Calculated properties

Crystal	Space group	System	Functional	Remark	Isotropic part of the ¹⁷O hyperfine tensor [MHz]	Anisotropic ¹⁷O hyperfine coupling constant b (A∥ = a + 2b) [MHz]	Electric quadrupole interaction constant eQV_zz/h of O-17 [MHz]	Atomic spin population (Voronoi partitioning) [electrons]
monoclinic HfO2	P21/c	Lu on Hf's site next to interstitial Cu, charge -1, spin 1/2, about C1 symmetry, nucleus: O with 4 Hf at 2.08 to 2.30 Å and 1 Cu at 2.22 Å, 2.22 Å from the atom with the most spin	PBEsol on HSE06 geometries	this charge is never the stable one	-46.2	-10.2	1.25	0.076
corundum (aluminum oxide)	-	complex of carbon on the oxygen site and silicon on the aluminum site, charge +2, spin 1/2, about C1 symmetry, nucleus: O with 4 Al at 1.86 to 2.12 Å, 2.53 Å from the atom with the most spin	PBEsol on HSE06 geometries	-	-18.8	-9.42	1.97	0.060